Simulation summary

amorphous In-Ga-Zn oxide (In:Ga:Zn = 1:4:1), O atom (bonded to 3 Ga and 1 Zn at 1.90 to 2.10 Å), defect-free, quenched sample 8
functional: HSE06 on r2SCAN geometries
remark: such values missed their lab check; a learned potential made the glass; the sign means little, as η is near 1
¹⁷O quadrupolar coupling constant C_Q: -3.24 MHz

V2AlC (P6_3/mmc), MAX phase, (0001)[1-100] shear, other stresses relaxed
functional: RPBE
remark: the same calculation in r2SCAN missed its lab check
theoretical strength in shear τth (first local maximum of the Cauchy stress): 12.5 GPa